First-principles data

compound; symmetry; theory; mass density [g/cm³]; decomposition energy (negative if stable) [meV atom⁻¹]; energy of cohesion [eV per atom]; total density of states (TDOS) at E_F [per eV per atom]
hafnium lead carbide; P6₃/mmc; r2SCAN; 13.32; -40; 6.51; 0.36